DFT results

[MS0] HfZr₅P₂As₂ (Cm) (remark: doubtful: it includes the strain energy of another functional's geometry): energy of mixing from Hf3PAs and Zr3PAs in the Cmcm structure = 4.677 meV/atom